DFT-r2SCAN predicts that Bi2La2NiO24Sr4Ta4Zn3 (P-1) has a shear modulus of 60 GPa and a Young's modulus of 156 GPa.

r²SCAN+rVV10 gives FeZr4Ru3Te4 (I-42m) a shear modulus of 71 GPa and a Young's modulus of 185 GPa.

DFT-r2SCAN predicts that trippkeite copper(II) metaarsenite has a shear modulus of 17 GPa and a Young's modulus of 44 GPa.

DFT-r2SCAN predicts that Ag8Li2Mg5Pb5S20 (I-4) has a shear modulus of 14 GPa and a Young's modulus of 39 GPa.

DFT-PBEsol predicts that scandium arsenide (P63/mmc) has a shear modulus of 58 GPa and a Young's modulus of 143 GPa.

DFT-r2SCAN predicts that O10Pb3Ru3 (I-4m2) has a shear modulus of 86 GPa and a Young's modulus of 217 GPa.

r²SCAN+rVV10 predicts that B8BiTlZr5 (P3m1) has a shear modulus of 84 GPa and a Young's modulus of 203 GPa.

DFT-r2SCAN gives Ni4Al2Ti9O25 (P21/m) a shear modulus of 79 GPa and a Young's modulus of 207 GPa.

r²SCAN+U gives LiMoO2 (Fd-3m) a shear modulus of 35 GPa and a Young's modulus of 95 GPa.

Measurements on Al2O5Si (Pnma) find a shear modulus of 91.5 GPa (sillimanite, single crystal, 298 K, isotropic aggregate value) and a Young's modulus of 236 GPa (sillimanite, single crystal, isotropic average). DFT-r2SCAN gives sillimanite (Al2O5Si) a shear modulus of 94 GPa and a Young's modulus of 239 GPa.

DFT-r2SCAN predicts that HgO40Sr15W8 (P1) has a shear modulus of 49 GPa and a Young's modulus of 123 GPa.

DFT-r2SCAN predicts that BaO2Pd (Cmcm) has a shear modulus of 27 GPa and a Young's modulus of 72 GPa.